Within HSE06 ΔSCF on r²SCAN+rVV10 geometries, a B atom (bonded to 3 Cl, and to O of the surface) of intact adsorbed BCl3 on surface-hydroxylated m-HfO2(-111) (2.3 OH_t and 2.3 OH_br per nm²) (adsorbate coverage of 0.76 per nm²) (remark: its lab check passed, but had no case like this; a bond of the surface opens) is found to have a binding energy Eb of the boron 1s level with respect to the vacuum level of the surface without adsorbates (calibrated to one measured line) of 197.84 eV.